DFT results

SrYGa4 in I-4m2 | DFT-r2SCAN | Sr 4d contribution to N(EF) in states per eV per Sr atom: 0.50 | Y 4d contribution to N(EF) in states per eV per Y atom: 1.00 | Ga 4s contribution to N(EF) in states per eV per Ga atom: 0.016 | Ga 4p contribution to N(EF) in states per eV per Ga atom: 0.35
SrAg10Ga2 in Fmmm | DFT-r2SCAN | Sr 4d contribution to N(EF) in states per eV per Sr atom: 0.41 | Ag 4d contribution to N(EF) in states per eV per Ag atom: 0.042 | Ga 4s contribution to N(EF) in states per eV per Ga atom: 0.068 | Ga 4p contribution to N(EF) in states per eV per Ga atom: 0.43